Calculated properties

ScSiO2N (C2/m), temperature: 300, grain: 20 | Boltzmann equation in PET-MAD, on a structure that the potential relaxed and DFT didn't | average lattice thermal conductivity at 300 K for a grain size of 20 nm (BTE, machine-learning potential) 8.18 W/m·K
Ca3WO6 (Pc) | r2SCAN+U | theoretical smallest direct gap 3.85 eV
GdAlTeO6 (P-31c) | r²SCAN (remark: the magnetic order is undecided) | largest site-resolved magnetic moment 6.88 Bohr magnetons | saturation magnetization 0.75 T | magnetic energy difference ΔE = E_other − EFM (lowest-energy other order) 0.0 meV per magnetic atom
Sr2HgAs2 (Cmc21) | HSE | theoretical smallest direct gap 0.70 eV
(PH2F2)(BF4) (P1) | r2SCAN+rVV10 | shear modulus G 6 GPa | modulus of elasticity in tension 16 GPa
Hf3InC (Pm-3m) | r2SCAN+rVV10 | average volume per atom 18.1 Å^3/atom
CuB6S2 (Cmce), temperature: 300 | Boltzmann equation in PET-MAD, on a structure that the potential relaxed and DFT didn't | average phonon linewidth-to-frequency ratio at 300 K from the Boltzmann transport equation with a machine-learned interatomic potential 18.55 %
La3YCr4O16 (P1) | r2SCAN+U (remark: the magnetic order is undecided) | largest site-resolved magnetic moment 0.76 Bohr magnetons | saturation magnetization 0.00 T | magnetic energy difference ΔE = E_other − EFM (lowest-energy other order) -1 meV per magnetic atom
TiVC2 (P63/mmc) | r²SCAN | shear modulus G 155 GPa | modulus of elasticity in tension 392 GPa
BeCP2 (I-42d) | r2SCAN+rVV10 | average volume per atom 12.1 Å^3/atom
SrAuHg4 (P-6), (10-10) surface | r²SCAN | specific surface energy 0.39 J m⁻²
Ca3Zn2Ga4 (P-62m) | a learned potential, harmonic, on a structure that the potential relaxed and DFT didn't | lowest Γ-point optical phonon frequency from a machine-learned potential (negative if imaginary) 91 1/cm | maximum phonon frequency at Γ from a machine-learned interatomic potential (no NAC) 206 1/cm | MLIP-predicted frequency of the softest cell-doubling mode (negative for an unstable mode) -67 1/cm | most negative phonon frequency (MLIP, 0 if no imaginary modes) -67 1/cm | phonon ω_max (MLIP) 237 1/cm